Simulation summary

When Mg₂ZnO₃ [C2/c, #15] is calculated with vdW-DF-cx, the computed band gap is 2.77 eV.
When In at the Bi position (In_Bi) in Y₂BiO₂ [I4/mmm, #139] (1 of 5 replaced) is calculated with LDA (remark: doubtful: it includes the strain energy of another functional's geometry), the substitution energy is 1.30 eV.
We ran r2SCAN+D3(BJ)-ATM on a sheet of Zr3TiS8 and found that its ionization potential is 6.66 eV.
We ran GW (G0W0@r2SCAN) on As at the S position (As_S) in indium(III) sulfide [R3̄c, #167] (1 of 18 replaced) (remark: doubtful) and found that its computed widest gap near the Fermi level is 0.446 eV and its computed gap between filled and empty levels is 0.446 eV. Experiment gives undoped In2S3 (I41/amd) a band gap of 2.1 eV.
When Co₂AuSe₄ [I4₁/amd, #141] is calculated with r2SCAN+rVV10, the density of states within about 0.4 eV of the Fermi level is 0.402 states/eV per atom.
When Ti₃CuZn₂(1 1 0) [P4/mmm, #123] (slab thickness = 5.9 Å) is calculated with N12, the density of states within about 0.2 eV of the Fermi level is 1.401 states/eV per atom.
When La₃Y₁₂Sc [P4/mmm, #123] is calculated with PBEsol, the density of states within about 0.4 eV of the Fermi level is 1.568 states/eV per atom.
When Hf₂InB₂(1 1 0) [Cmmm, #65] (slab thickness = 12.1 Å) is calculated with HSE06, the density of states within about 0.2 eV of the Fermi level is 0.261 states/eV per atom.